Task: estimate the HSE06 with spin-orbit coupling where it matters, at 300 K result for ZnInAsSe (space group Pmn21, No. 31) (carriers: holes).
Answer: HSE06 density-of-states hole mass mdh 0.88 mₑ

Task: estimate the HSE06 with spin-orbit coupling where it matters, at 300 K result for Ga2AlTe3 (space group C2/m, No. 12).
Answer: HSE06 density-of-states hole mass mdh 1.56 mₑ

Q: What does HSE06 with spin-orbit coupling where it matters, at 300 K give for TiSn2O4 (space group P42/mbc, No. 135)?
A: The HSE06 density-of-states hole mass mdh is 3.03 mₑ.

Q: What does HSE06 with spin-orbit coupling where it matters, at 300 K give for Ba2OTe (space group P4/nmm, No. 129)?
A: The HSE06 density-of-states hole mass mdh is 1.41 mₑ and the density of states effective mass for electrons mde with the HSE06 hybrid functional is 0.43 mₑ.